Simulation summary

Within PBEsol, Zr4InAlN2 [#187] (ε_biax = +2% in the (0001) plane, all other strains zero) is found to have an average nearest-neighbor distance of 2.472 Å, a shortest Al nearest-neighbour distance of 3.003 Å and a largest Al–ligand distance in the first coordination shell of 3.311 Å.

Ni6GeSi [P4/mmm] (+2% uniaxial strain along [001], other dimensions held) was studied in PBE, where its average nearest-neighbor distance equals 2.496 Å, its shortest Si nearest-neighbour distance equals 2.492 Å and its largest Si–ligand distance in the first coordination shell equals 2.505 Å.

B2 AlRh [Pm-3m] (on the lattice of MnRh) was studied in PBE, where its average nearest-neighbor distance equals 2.627 Å and its Al-site bond length averaged over the 8 nearest neighbours equals 2.627 Å.

Within PBEsol, GeSi5N8 [Pm] (+3% biaxial strain in the (001) plane, other dimensions held) is found to have an average nearest-neighbor distance of 1.769 Å, a shortest N nearest-neighbour distance of 1.739 Å and a largest N–ligand distance in the first coordination shell of 1.868 Å.

Cu3Co [#65] (at the lattice parameters of Fe3Co) was studied in LDA, where its average nearest-neighbor distance equals 2.379 Å and its Cu-site bond length averaged over the 8 nearest neighbours equals 2.385 Å.

Within rev-vdW-DF2, HfSnS3Se [#156] (uniaxial ε_[1-100] = +2.4%, ε⊥ = 0) is found to have an average nearest-neighbor distance of 2.594 Å, a shortest S nearest-neighbour distance of 2.552 Å and a largest S–ligand distance in the first coordination shell of 2.628 Å.

Within PBE, LuCo2GeSi [I4mm] (on the lattice of LaCo2GeSi) is found to have an average nearest-neighbor distance of 2.493 Å and a Lu-site bond length averaged over the 22 nearest neighbours of 3.412 Å.

A sheet of SnSe2 (-1.2% biaxial strain in its plane) was studied in PBE, where its average nearest-neighbor distance equals 2.732 Å, its vertical distance between the top and bottom atoms equals 3.222 Å, its shortest Se nearest-neighbour distance equals 2.732 Å and its largest Se–ligand distance in the first coordination shell equals 2.732 Å.

AlBN2 [#156] ([1-100], [11-20] shear strain component = +0.75%) was studied in PBE, where its average nearest-neighbor distance equals 1.646 Å, its shortest B nearest-neighbour distance equals 1.523 Å and its largest B–ligand distance in the first coordination shell equals 1.523 Å.

A 2D slab of Ge was studied in PBEsol, where its average nearest-neighbor distance equals 2.340 Å, its vertical distance between the top and bottom atoms equals 0.000 Å, its lattice parameter a equals 4.053 Å and its Ge-site bond length averaged over the 3 nearest neighbours equals 2.340 Å.

KLaTi2O6 [I-42m] (+1.6% biaxial strain in the (001) plane, other dimensions held) was studied in PBE, where its average nearest-neighbor distance equals 2.122 Å, its shortest O nearest-neighbour distance equals 1.984 Å and its largest O–ligand distance in the first coordination shell equals 2.009 Å.

Within PBEsol, Al3PAs2 [#156] (ε_biax = +2.4% in the (0001) plane, all other strains zero) is found to have an average nearest-neighbor distance of 2.445 Å, a shortest As nearest-neighbour distance of 2.479 Å and a largest As–ligand distance in the first coordination shell of 2.486 Å.

Within r2SCAN, Zr5Sn3O [#193] ([0001], [1-100] shear strain component = +4.5%) is found to have an average nearest-neighbor distance of 2.657 Å, a shortest Sn nearest-neighbour distance of 2.905 Å and a largest Sn–ligand distance in the first coordination shell of 3.762 Å.

RuCo2NiSi8 [#47] (ε_biax = +1.5% in the (001) plane, all other strains zero) was studied in r2SCAN, where its average nearest-neighbor distance equals 2.335 Å, its shortest Ru nearest-neighbour distance equals 2.442 Å and its largest Ru–ligand distance in the first coordination shell equals 2.457 Å.

Within PBEsol, β-Mg3As2 (ε_biax = +2% in the (10-10) plane, all other strains zero) is found to have an average nearest-neighbor distance of 2.685 Å, a shortest Mg nearest-neighbour distance of 2.629 Å and a largest Mg–ligand distance in the first coordination shell of 2.958 Å.

A sheet of Bi2Ga2SeS3Te2 was studied in PBE, where its average nearest-neighbor distance equals 2.531 Å, its vertical distance between the top and bottom atoms equals 8.069 Å, its lattice parameter a equals 3.942 Å, its unit-cell parameter b equals 6.607 Å and its Ga-site bond length averaged over the 3 nearest neighbours equals 2.436 Å.